DFT results

| Compound | System | Method | Remark | Result |
|---|---|---|---|---|
| Nb + Ir system (two neutral atoms in free space) | lab energies for Nb on stationary Ir, classical scattering off the repulsive wall of the lowest electronic state found | scalar-relativistic r2SCAN | not checked against measurements | nuclear stopping cross section per target atom at a projectile energy of 148 eV 312 eV Å²; nuclear stopping cross section per target atom at a projectile energy of 445 eV 639 eV Å²; nuclear stopping cross section per target atom at a projectile energy of 1483 eV 1270 eV Å²; nuclear stopping cross section per target atom at a projectile energy of 4450 eV 2140 eV Å² |
| Ag + Au system (two neutral atoms in free space) | lab energies for Ag on stationary Au, classical scattering off the repulsive wall of the lowest electronic state found | scalar-relativistic r2SCAN | not checked against measurements | nuclear stopping cross section per target atom at a projectile energy of 155 eV 395 eV Å²; nuclear stopping cross section per target atom at a projectile energy of 464 eV 777 eV Å²; nuclear stopping cross section per target atom at a projectile energy of 1548 eV 1490 eV Å²; nuclear stopping cross section per target atom at a projectile energy of 4643 eV 2530 eV Å² |
| Pd + Ir system (two neutral atoms in free space) | lab energies for Pd on stationary Ir, classical scattering off the repulsive wall of the lowest electronic state found | scalar-relativistic r2SCAN | not checked against measurements | nuclear stopping cross section per target atom at a projectile energy of 155 eV 361 eV Å²; nuclear stopping cross section per target atom at a projectile energy of 466 eV 725 eV Å²; nuclear stopping cross section per target atom at a projectile energy of 1554 eV 1440 eV Å²; nuclear stopping cross section per target atom at a projectile energy of 4661 eV 2470 eV Å² |
| Ru + I system (two neutral atoms in free space) | lab energies for Ru on stationary I, classical scattering off the repulsive wall of the lowest electronic state found | scalar-relativistic r2SCAN | not checked against measurements | nuclear stopping cross section per target atom at a projectile energy of 180 eV 482 eV Å²; nuclear stopping cross section per target atom at a projectile energy of 539 eV 938 eV Å²; nuclear stopping cross section per target atom at a projectile energy of 1796 eV 1740 eV Å²; nuclear stopping cross section per target atom at a projectile energy of 5389 eV 2840 eV Å² |
| Lu + Hf system (two neutral atoms in free space) | lab energies for Hf on stationary Lu, classical scattering off the repulsive wall of the lowest electronic state found | scalar-relativistic r2SCAN | not checked against measurements | nuclear stopping cross section per target atom at a projectile energy of 202 eV 508 eV Å²; nuclear stopping cross section per target atom at a projectile energy of 606 eV 1020 eV Å²; nuclear stopping cross section per target atom at a projectile energy of 2020 eV 2080 eV Å²; nuclear stopping cross section per target atom at a projectile energy of 6060 eV 3720 eV Å² |
| an isolated pair of neutral Ni and Sb atoms | lowest electronic state found, classical scattering by the repulsive part of the potential, Ni striking Sb at rest, by laboratory energy | scalar-relativistic r2SCAN | not checked against measurements | nuclear stopping cross section per target atom at a projectile energy of 148 eV 281 eV Å²; nuclear stopping cross section per target atom at a projectile energy of 445 eV 544 eV Å²; nuclear stopping cross section per target atom at a projectile energy of 1482 eV 984 eV Å²; nuclear stopping cross section per target atom at a projectile energy of 4446 eV 1570 eV Å² |
| Zn + Y system (two neutral atoms in free space) | lab energies for Zn on stationary Y, classical scattering off the repulsive wall of the lowest electronic state found | scalar-relativistic r2SCAN | not checked against measurements | nuclear stopping cross section per target atom at a projectile energy of 174 eV 347 eV Å²; nuclear stopping cross section per target atom at a projectile energy of 521 eV 636 eV Å²; nuclear stopping cross section per target atom at a projectile energy of 1735 eV 1180 eV Å²; nuclear stopping cross section per target atom at a projectile energy of 5206 eV 1880 eV Å² |
| Ba + Tl system (two neutral atoms in free space) | lab energies for Tl on stationary Ba, classical scattering off the repulsive wall of the lowest electronic state found | scalar-relativistic r2SCAN | not checked against measurements | nuclear stopping cross section per target atom at a projectile energy of 249 eV 755 eV Å²; nuclear stopping cross section per target atom at a projectile energy of 746 eV 1450 eV Å²; nuclear stopping cross section per target atom at a projectile energy of 2488 eV 2820 eV Å²; nuclear stopping cross section per target atom at a projectile energy of 7465 eV 4720 eV Å² |
| Os + Bi system (two neutral atoms in free space) | lab energies for Os on stationary Bi, classical scattering off the repulsive wall of the lowest electronic state found | scalar-relativistic r2SCAN | not checked against measurements | nuclear stopping cross section per target atom at a projectile energy of 191 eV 582 eV Å²; nuclear stopping cross section per target atom at a projectile energy of 573 eV 1160 eV Å²; nuclear stopping cross section per target atom at a projectile energy of 1910 eV 2270 eV Å²; nuclear stopping cross section per target atom at a projectile energy of 5731 eV 3940 eV Å² |
| Be + Bi system (two neutral atoms in free space) | lab energies for Bi on stationary Be, classical scattering off the repulsive wall of the lowest electronic state found | scalar-relativistic r2SCAN | not checked against measurements | nuclear stopping cross section per target atom at a projectile energy of 2419 eV 537 eV Å²; nuclear stopping cross section per target atom at a projectile energy of 7257 eV 894 eV Å²; nuclear stopping cross section per target atom at a projectile energy of 24189 eV 1370 eV Å²; nuclear stopping cross section per target atom at a projectile energy of 72566 eV 1780 eV Å² |
| Si + W system (two neutral atoms in free space) | lab energies for W on stationary Si, classical scattering off the repulsive wall of the lowest electronic state found | scalar-relativistic r2SCAN | not checked against measurements | nuclear stopping cross section per target atom at a projectile energy of 755 eV 682 eV Å²; nuclear stopping cross section per target atom at a projectile energy of 2264 eV 1260 eV Å²; nuclear stopping cross section per target atom at a projectile energy of 7546 eV 2170 eV Å²; nuclear stopping cross section per target atom at a projectile energy of 22638 eV 3310 eV Å² |
| As + Hg system (two neutral atoms in free space) | lab energies for Hg on stationary As, classical scattering off the repulsive wall of the lowest electronic state found | scalar-relativistic r2SCAN | not checked against measurements | nuclear stopping cross section per target atom at a projectile energy of 368 eV 712 eV Å²; nuclear stopping cross section per target atom at a projectile energy of 1103 eV 1400 eV Å²; nuclear stopping cross section per target atom at a projectile energy of 3677 eV 2660 eV Å²; nuclear stopping cross section per target atom at a projectile energy of 11032 eV 4390 eV Å² |
| an isolated pair of neutral Sn and Xe atoms | lowest electronic state found, classical scattering by the repulsive part of the potential, Sn striking Xe at rest, by laboratory energy | scalar-relativistic r2SCAN | not checked against measurements | nuclear stopping cross section per target atom at a projectile energy of 190 eV 575 eV Å²; nuclear stopping cross section per target atom at a projectile energy of 571 eV 1080 eV Å²; nuclear stopping cross section per target atom at a projectile energy of 1904 eV 2030 eV Å²; nuclear stopping cross section per target atom at a projectile energy of 5712 eV 3230 eV Å² |
| an isolated pair of neutral Al and Hf atoms | lowest electronic state found, classical scattering by the repulsive part of the potential, Al striking Hf at rest, by laboratory energy | scalar-relativistic r2SCAN | not checked against measurements | nuclear stopping cross section per target atom at a projectile energy of 115 eV 103 eV Å²; nuclear stopping cross section per target atom at a projectile energy of 345 eV 183 eV Å²; nuclear stopping cross section per target atom at a projectile energy of 1151 eV 310 eV Å²; nuclear stopping cross section per target atom at a projectile energy of 3453 eV 470 eV Å² |
| O + Mo system (two neutral atoms in free space) | lab energies for Mo on stationary O, classical scattering off the repulsive wall of the lowest electronic state found | scalar-relativistic r2SCAN | not checked against measurements | nuclear stopping cross section per target atom at a projectile energy of 700 eV 427 eV Å²; nuclear stopping cross section per target atom at a projectile energy of 2099 eV 806 eV Å²; nuclear stopping cross section per target atom at a projectile energy of 6997 eV 1370 eV Å²; nuclear stopping cross section per target atom at a projectile energy of 20992 eV 1850 eV Å² |
| an isolated pair of neutral O and K atoms | lowest electronic state found, classical scattering by the repulsive part of the potential, O striking K at rest, by laboratory energy | scalar-relativistic r2SCAN | not checked against measurements | nuclear stopping cross section per target atom at a projectile energy of 141 eV 120 eV Å²; nuclear stopping cross section per target atom at a projectile energy of 423 eV 213 eV Å²; nuclear stopping cross section per target atom at a projectile energy of 1409 eV 317 eV Å²; nuclear stopping cross section per target atom at a projectile energy of 4228 eV 377 eV Å² |